Q: What does HSE06 give for Y2MgSiN4 (space group I-42m, no. 121)?
A: The computed band gap is 2.36 eV.

Q: What does HSE06 give for V2Mo (space group Fd-3m, no. 227)?
A: The computed band gap is 0.00 eV.

Task: estimate the WC result for Ni2RhCa2 (space group Immm, no. 71).
Answer: computed band gap 0.00 eV

Task: estimate the DSH result for Ta2CaBa3O9 (space group P-3m1, no. 164).
Answer: computed band gap 6.13 eV

Q: What does HSE06@PBE give for BiSeCl (space group P6_3mc, no. 186)?
A: The computed band gap is 1.84 eV.

Task: estimate the optB86b-vdW result for ordered PbHf0.5Ti0.5O3 (space group Imm2, no. 44) (under 8 GPa pressure).
Answer: computed band gap 1.43 eV

Q: What does r2SCAN0 give for YInSc2N4 (space group R3m, no. 160)?
A: The computed band gap is 2.72 eV.

Task: estimate the GW (G0W0 from r2SCAN) result for SrAgI2Br (space group C2) (on the lattice of BaAgI2Br).
Answer: computed band gap 4.25 eV

Task: estimate the HSE06 result for B4PAsSb2 (space group Amm2, no. 38) (+1.5% equibiaxial strain in (010), other strain components zero).
Answer: computed band gap 1.28 eV

Task: estimate the optB86b-vdW result for GaCuMg4 (space group I422, no. 97) (+3% equibiaxial strain in (100)).
Answer: computed band gap 0.00 eV

Task: estimate the PBEsol0 result for ordered RbCd0.5Zn0.5As (space group P-6m2, no. 187).
Answer: computed band gap 1.09 eV

Q: What does LDA give for NbRu2Al (space group Fm-3m) (-1.6% uniaxial strain along [001])?
A: The computed band gap is 0.00 eV.

Q: What does rVV10 give for NbOCl2Br (space group C2/m, no. 12)?
A: The computed band gap is 2.11 eV.

Task: estimate the HSE06+D3(BJ) result for PbGe5P6 (space group Cm, no. 8).
Answer: computed band gap 0.00 eV

Q: What does HSE06 give for FeV3 (space group Pm-3n, no. 223) (-1.5% equibiaxial strain in (001))?
A: The computed band gap is 0.00 eV.

Q: What does HSE06 give for CuTiZr2 (space group P4/mmm, no. 123) (+1% equibiaxial strain in (100))?
A: The computed band gap is 0.00 eV.